According to r²SCAN, monoclinic intermetallic Ca3ZnIn3 (C2/m) has an average volume per atom of 28.0 Å³/atom.

At the r²SCAN level, orthorhombic lanthanum rhodium gallium silicide (La3Rh4Ga2Si2) (Immm) shows a bulk modulus (K) of 112 GPa.

At the r²SCAN+rVV10 shifted to the HSE06 gap level, rhombohedral rubidium lead uranium sulfide (Rb2PbU3S8) (R3m) shows a long-wavelength refractive index of 2.32, an optical dielectric constant of 5.40, a real refractive index (589 nm) of 2.89, a birefringence in the long-wavelength limit of 0.445, a refractive-index anisotropy at 589 nm of 1.120 and a direct absorption edge (α = 1 μm⁻¹) of 2.30 eV.

According to r²SCAN, orthorhombic intermetallic NiRhIr2 (Pmm2) has a C11 of 582 GPa, a C12 of 212 GPa, a C13 of 139 GPa, a C22 of 468 GPa, a C23 of 221 GPa and a C33 of 534 GPa.

According to r²SCAN+rVV10, monoclinic C13H14CdCl2N2 (P2/c) has a N–H nearest-neighbor distance of 1.02 Å, a H–C nearest-neighbor distance of 1.08 Å, a C–C nearest-neighbor distance of 1.39 Å, a N–Cd nearest-neighbor distance of 2.32 Å and a H–Cl nearest-neighbor distance of 2.51 Å.

According to HSE06, triclinic C10H13NO2S (P-1) has a calculated E_g of 4.97 eV.

At the r²SCAN level, orthorhombic calcium copper silicide (Ca2Cu2Si3) (Cmcm) shows an Im ε_inter at ħω = 3 eV of 14 and an Im ε_inter at ħω = 5 eV of 7.8.

According to r²SCAN, Sc11Cu4Al9 (Cmmm) has a ρλ along the worst axis of 41.6 ×10⁻¹⁶ Ω m².

At the r²SCAN+rVV10 level, monoclinic potassium lithium uranium selenide (K2Li2USe4) (C2/m) shows a fully spin-polarised energy range at the top of the valence band of 1.35 eV and an opposite-spin conduction band edge above the CBM of 0.88 eV.

According to r²SCAN, Hf4CoCu (P4/mmm) has an ε_1 at 633 nm of 2.8 and an imaginary part of the dielectric constant at a wavelength of 633 nm of 22.

At the r²SCAN level, SrMgIn2Ga (I-4m2) shows a Bader volume averaged over Sr sites of 21.6 Å3, a Bader volume averaged over Mg sites of 8.3 Å3, a Bader volume averaged over In sites of 36.8 Å3 and a Bader volume averaged over Ga sites of 27.3 Å3.

At the r²SCAN level, orthorhombic Au1 In1 La3 Mg2 Pt2 (Amm2) shows a plasma frequency ω_p of 3.11 eV, a root-mean-square Fermi velocity of 3.57 ×10⁵ m/s, a ρ·λ of 19.9 ×10⁻¹⁶ Ω m², a plasma frequency along the direction where it is lowest of 2.24 eV, a largest principal plasma frequency of 4.19 eV and a product of resistivity and electron mean free path along the most favourable axis of 11.5 ×10⁻¹⁶ Ω m².

According to r²SCAN, orthorhombic intermetallic MgZr6Rh5 (Immm) has a reflectance at 450 nm of 41 %, a reflectance at 550 nm of 50 %, a reflectance at 633 nm of 54 % and a reflectance at 650 nm of 55 %.

According to HSE06, Mg2Mn3O8 (Pmn21) has a calculated minimum direct energy gap of 3.54 eV.

According to r²SCAN+rVV10, tetragonal intermetallic Sc3Bi2 (P4/m) has a magnetic moment per atom of 0.32 μ_B/atom.

According to HSE06, cubic Ca3 O12 Si3 Y2 (Ia-3d) has a calculated E_g of 5.67 eV.